Crystal  Symmetry  Theory  Remark  E_form [eV atom⁻¹]
rhombohedral ordered Ga0.8Al0.2P  R3m  r²SCAN+rVV10  doubtful: it includes the strain energy of another functional's geometry  -0.5
TaNbO5  P21/m  r2SCAN  -  -3.0
IrAgCu  P3m1  PBEsol  -  0.2
monoclinic BiScO3  Cm  PBEsol  -  -2.4
monoclinic ordered Sn0.5Si0.5O2  P2  PBE  doubtful: it includes the strain energy of another functional's geometry  -1.9
sulvanite VCu3S4  -  PBE  -  -0.6
trigonal Re2Pt2S7Se  P3m1  PBE  doubtful: it includes the strain energy of another functional's geometry  0.0
cubic NiVSi  F-43m  PBEsol  -  -0.4
orthorhombic Cr2CaSrO5  Pmmm  PBE  not the ground state; doubtful: it includes the strain energy of another functional's geometry  -2.2
monoclinic Hf3GeO8  C2/m  MACE-MPA-0 (machine-learned potential)  -  -3.2
monoclinic Sn2Pb2S3Se  Pm  LDA  doubtful: it includes the strain energy of another functional's geometry  -0.6
monoclinic ordered Ga0.5Al0.5As  Cm  MACE-MPA-0 (machine-learned potential)  -  -0.4
orthorhombic WHfO5  Amm2  r2SCAN  -  -2.8
monoclinic Cr3LaBa2O9  C2  PBE+U  -  -2.7
trigonal ordered In0.5Ga0.5P  P3m1  PBE  -  -0.3
trigonal Zr2SnCGe2  P3m1  PET-OMat-S (machine-learned potential)  doubtful: it includes the strain energy of another functional's geometry  0.2
hexagonal Bi3Ba5  P6_3/mcm  revPBE+D3(BJ)  doubtful: it includes the strain energy of another functional's geometry  -0.9
Mg6SiO8  P63mc  SevenNet-l3i5 (machine-learned potential)  -  -2.1
Rb2ClBr  P4mm  AM05  doubtful: it includes the strain energy of another functional's geometry  -1.8
orthorhombic HfLaNO2  Pmma  r2SCAN  doubtful  -3.0
tetragonal BiYO2Te  I4mm  MACE-MPA-0 (machine-learned potential)  -  -2.0
tetragonal Ni2PtCo2Fe5  P4/mmm  PET-OMat-S (machine-learned potential)  -  0.0
orthorhombic VHfSi2  Pmn2_1  PET-OMat-S (machine-learned potential)  -  -0.6
orthorhombic CoNa3Cs2O4  Ibam  PBE+U  -  -1.5